DFT results

## anti-Th3P4-type Y₄Sb₃, Sb-site In, substituted fraction x = 1/12
PBEsol results
energy of substitution: 1.5 eV

## IrSrBN (space group No. 129), N-site P, substituted fraction x = 1/8
HSE06 results
energy of substitution: 1.6 eV

## Zn₅Sr (space group No. 191), Zn-site Ga (6-fold site), substituted fraction x = 1/30
r2SCAN results
energy of substitution: -0.1 eV

## Al₂Pt₃Zr (space group No. 194), Al-site Ni, substituted fraction x = 1/12
r2SCAN+rVV10 results
remark: doubtful
energy of substitution: 1.6 eV

## orthorhombic perovskite VCaO₃, vanadium-site Au, substituted fraction x = 1/8
r2SCAN+SOC results
remark: doubtful: it includes the strain energy of another functional's geometry
energy of substitution: 7.8 eV

## Sn₃AlZn₄Sr₂ (space group No. 115), Sr-site La, substituted fraction x = 1/8
r2SCAN+SOC results
remark: doubtful: it includes the strain energy of another functional's geometry
energy of substitution: -0.4 eV

## Pt2Si (space group I4/mmm), Sb substituting for Pt, 1 in 16
PBEsol results
energy of substitution: 3.5 eV

## Zn₄CdSe₂Te₃ (space group No. 8), Te-site Sb (next to 3 Cd and 1 Zn), substituted fraction x = 1/9
HSE06 results
remark: doubtful: it includes the strain energy of another functional's geometry
energy of substitution: 1.7 eV

## C40 CrSi₂ (space group No. 180), Si-site Au, substituted fraction x = 1/18
OFR2 results
remark: doubtful: it includes the strain energy of another functional's geometry
energy of substitution: 2.4 eV

## ScZrTe (space group P4/nmm), W substituting for Sc, 1 in 8
LDA results
remark: doubtful: it includes the strain energy of another functional's geometry
energy of substitution: 3.8 eV

## BiIO₄ (space group No. 29), O-site H (site 2 of 4), substituted fraction x = 1/16
LDA results
remark: doubtful: it includes the strain energy of another functional's geometry
energy of substitution: 3.2 eV

## SnS₂ (space group No. 141), Sn-site Ca, substituted fraction x = 1/8
PET-OMat-S (machine-learned potential) results
energy of substitution: -0.7 eV

## Hg₂Cd₂SSe₃ (space group No. 6), S-site Br, substituted fraction x = 1/4
LDA results
energy of substitution: 0.1 eV

## AgNaF₂ (space group No. 166), Na-site Mg, substituted fraction x = 1/7
LDA results
remark: doubtful: it includes the strain energy of another functional's geometry
energy of substitution: -1.9 eV

## WAs₂ (space group No. 12), W-site Zn, substituted fraction x = 1/12
HSE06 results
remark: doubtful: it includes the strain energy of another functional's geometry
energy of substitution: 1.2 eV

## rhombohedral Bi, substitutional Sn dopant, substituted fraction x = 1/32
rSCAN results
remark: doubtful
energy of substitution: 0.4 eV

## Sn₂CaBaO₆ (space group No. 31), O-site N (site 1 of 4), substituted fraction x = 1/24
MACE-MPA-0 (machine-learned potential) results
energy of substitution: 4.9 eV

## RuMnYC₂ (space group No. 119), Ru-site Fe, substituted fraction x = 1/5
SOGGA results
remark: doubtful: it includes the strain energy of another functional's geometry
energy of substitution: -1.0 eV

## MnScLi₂S₄ (space group No. 10), Sc-site Cd, substituted fraction x = 1/4
PET-OMat-S (machine-learned potential) results
energy of substitution: 4.3 eV

## anti-bixbyite Zn₃N₂, Zn-site Al, substituted fraction x = 1/24
PBEsol+D3 results
remark: doubtful: it includes the strain energy of another functional's geometry
energy of substitution: -1.7 eV

## TaNb2Mo3 (space group P4/mmm), Ti substituting for Nb, 1 in 8
HSE06 results
remark: doubtful: it includes the strain energy of another functional's geometry
energy of substitution: 0.4 eV

## RuAl2 (space group Fddd), Pb substituting for Ru, 1 in 8
PBEsol results
energy of substitution: 6.0 eV

## CsCl-type CoSi, Co-site W, substituted fraction x = 1/16
AM05 results
remark: doubtful: it includes the strain energy of another functional's geometry
energy of substitution: 1.4 eV

## Al₂GaPdRh₂Hf₃ (space group No. 8), Rh-site Co, substituted fraction x = 1/6
HSE06 results
energy of substitution: 1.9 eV

## Hf₂CuNaSe₅ (space group No. 11), Cu-site Mg, substituted fraction x = 1/4
PET-OMat-S (machine-learned potential) results
energy of substitution: -0.6 eV

## anti-CdI2-type Ti₂O, Ti-site Re, substituted fraction x = 1/18
r2SCAN+SOC results
energy of substitution: 2.8 eV

## beta-WB (space group No. 63), W-site vanadium, substituted fraction x = 1/14
r2SCAN+SOC results
remark: doubtful: it includes the strain energy of another functional's geometry
energy of substitution: -1.5 eV

## Nb2ZnAl3 (space group P63/mmc), Li substituting for Zn, 1 in 6
MS1 results
remark: doubtful: it includes the strain energy of another functional's geometry
energy of substitution: 0.2 eV

## L12 Cu₃Au (space group No. 221), Au-site In, substituted fraction x = 1/8
HSE06 results
remark: doubtful
energy of substitution: 0.3 eV

## Mo₃B₂ (space group No. 127), Mo-site Nb (12-fold site), substituted fraction x = 1/18
r2SCAN+rVV10 results
energy of substitution: -0.3 eV

## Pd₃Fe (space group No. 12), Pd-site Cd (site 3 of 3), substituted fraction x = 1/24
HSE06 results
remark: doubtful: it includes the strain energy of another functional's geometry
energy of substitution: -0.3 eV

## orthorhombic Ba₂SiO₄, Si-site Ga, substituted fraction x = 1/4
r2SCAN results
energy of substitution: 6.4 eV